DFT results

r2SCAN meta-GGA predicts that monoclinic K2O6PtRh2 in C2/m, monoclinic has an average K Bader charge of 0.86 e, an average Pt Bader charge of 1.51 e, an average Rh Bader charge of 1.32 e and an average O Bader charge of -0.98 e.